DFT results

La2Rh4PtSb3 (P-4m2) by r2SCAN => hyperbolic bandwidth 0.00 eV, mean ε2 over 800–2500 nm (interband only, no Drude term) 36
tetragonal YZn8 (No. 139) by r2SCAN => hyperbolic bandwidth 0.00 eV, mean ε2 over 800–2500 nm (interband only, no Drude term) 71
Ba3Ag2 (I4/mmm) by r²SCAN+rVV10 => hyperbolic bandwidth 0.00 eV, mean ε2 over 800–2500 nm (interband only, no Drude term) 21
Nb2WMo6 (C2/m) by r2SCAN => hyperbolic bandwidth 0.00 eV, mean ε2 over 800–2500 nm (interband only, no Drude term) 31
SrMgSn2 (P4/mmm) by r2SCAN => hyperbolic bandwidth 0.00 eV, mean ε2 over 800–2500 nm (interband only, no Drude term) 36
Mg2AgSn2 (Cmmm) by r2SCAN => hyperbolic bandwidth 0.00 eV, mean ε2 over 800–2500 nm (interband only, no Drude term) 68
orthorhombic La2Cu2Al (No. 71) by r2SCAN => hyperbolic bandwidth 0.00 eV, mean ε2 over 800–2500 nm (interband only, no Drude term) 45
LaBi2O4Se (P4/mmm) by r2SCAN => hyperbolic bandwidth 0.22 eV, mean ε2 over 800–2500 nm (interband only, no Drude term) 4.1
tetragonal YSc8 (No. 139) by r2SCAN => hyperbolic bandwidth 0.00 eV, mean ε2 over 800–2500 nm (interband only, no Drude term) 27
orthorhombic Cu4AgZn2 (No. 71) by r2SCAN => hyperbolic bandwidth 0.00 eV, mean ε2 over 800–2500 nm (interband only, no Drude term) 33
monoclinic Ca2In4Sn3 (No. 12) by r2SCAN => hyperbolic bandwidth 0.00 eV, mean ε2 over 800–2500 nm (interband only, no Drude term) 66
monoclinic Cu2AuGe4 (No. 12) by r2SCAN => hyperbolic bandwidth 0.00 eV, mean ε2 over 800–2500 nm (interband only, no Drude term) 47
Ir2Zn3Al8 (Cmmm) by r2SCAN => hyperbolic bandwidth 0.00 eV, mean ε2 over 800–2500 nm (interband only, no Drude term) 37
LuOs2Si2 (I4/mmm) by r2SCAN => hyperbolic bandwidth 0.00 eV, mean ε2 over 800–2500 nm (interband only, no Drude term) 27
orthorhombic Sc6Ni2Ga (No. 71) by r2SCAN => hyperbolic bandwidth 0.00 eV, mean ε2 over 800–2500 nm (interband only, no Drude term) 39
InTeS2 (R-3m) by r²SCAN+rVV10 => hyperbolic bandwidth 0.38 eV, mean ε2 over 800–2500 nm (interband only, no Drude term) 4.8
tetragonal Sr2CuAu4Ga3 (No. 115) by r2SCAN => hyperbolic bandwidth 0.00 eV, mean ε2 over 800–2500 nm (interband only, no Drude term) 32
tetragonal Y2Pt3AuGa4 (No. 115) by r2SCAN => hyperbolic bandwidth 0.00 eV, mean ε2 over 800–2500 nm (interband only, no Drude term) 43
trigonal Sc3Au2Zn (No. 164) by r2SCAN => hyperbolic bandwidth 0.00 eV, mean ε2 over 800–2500 nm (interband only, no Drude term) 23
orthorhombic NiPd3As2 (No. 72) by r2SCAN => hyperbolic bandwidth 0.00 eV, mean ε2 over 800–2500 nm (interband only, no Drude term) 30
tetragonal IrPdAl2 (No. 123) by r2SCAN => hyperbolic bandwidth 0.00 eV, mean ε2 over 800–2500 nm (interband only, no Drude term) 20
trigonal In7Ga2 (No. 162) by r2SCAN => hyperbolic bandwidth 0.00 eV, mean ε2 over 800–2500 nm (interband only, no Drude term) 32
hexagonal Ti6RuAs2 (No. 189) by r2SCAN => hyperbolic bandwidth 0.00 eV, mean ε2 over 800–2500 nm (interband only, no Drude term) 45
orthorhombic Sr3Pt4Ge4 (No. 71) by r2SCAN => hyperbolic bandwidth 0.48 eV, mean ε2 over 800–2500 nm (interband only, no Drude term) 32